Simulation summary

Compound, Symmetry, Case, Theory, V/N [Å³ per atom]
Ir₂BaO₅, "C2/m, No. 12", -, r²SCAN, 14
Rh₂OS₂, "R3m, No. 160", -, r2SCAN+rVV10, 16
VSnO₃F, "P2₁, No. 4", -, r2SCAN+rVV10, 11
Fe4SnSe3S2, P-1, -, r2SCAN+rVV10, 22
WZr₂N₄, "C2/m, No. 12", -, r²SCAN, 12
Al₃Si₄Sb₃, "P1, No. 1", non-spin-polarized, r2SCAN+rVV10, 26
Cu₅Zr, "F4̄3m, No. 216", -, r²SCAN, 13
Be₁₉SiN₁₀S₂, "P6₃/mmc, No. 194", -, r²SCAN, 8
Rb2NiSe3, C2/m, -, r²SCAN, 34
ZrMg₂O₄, "P2/c, No. 13", -, r²SCAN, 11
AlSbF8, C2/c, -, r²SCAN, 15
Bi₂B₉S₉, "P1̄, No. 2", non-spin-polarized, r2SCAN+rVV10, 17